Formula & Space group & Case & Functional & Result \\
\hline
SrHg2O2Cl2 & P2_1/c, monoclinic & absolute temperature 600 K & r²SCAN & size of cubic forces relative to harmonic forces in per cent for classical thermal motion 27; percentage contribution of four-phonon processes to the scattering of heat-carrying phonons 16; percentage contribution of tunneling to thermal conductivity 37 \\
Cu2ZrTeSeS & C2/m, monoclinic & absolute temperature 300 K & r²SCAN & κ_lat (a axis) 1.9 W/(m·K); lattice thermal conductivity κl in the b direction 3.7 W/(m·K); LTC along the c-axis 1.0 W/(m·K) \\
Ba2Ta2O7 & Cmcm & electrons & HSE06 + spin-orbit coupling & (PF/τ)_max (300 K) 5.6 ×10¹⁰ W/(m K² s); (PF/τ)_max (600 K) 16 ×10¹⁰ W/(m K² s); (PF/τ)_max (900 K) 27 ×10¹⁰ W/(m K² s) \\
C6H6ClNO2 & P2_1/m, monoclinic & - & r2SCAN+rVV10 & vibrational free energy at 50 K 200 meV/atom; vibrational free energy at 100 K 198 meV/atom; vibrational free energy at 200 K 191 meV/atom; vibrational free energy at 298 K 181 meV/atom; vibrational free energy at 600 K 128 meV/atom; vibrational free energy at 1000 K 21 meV/atom \\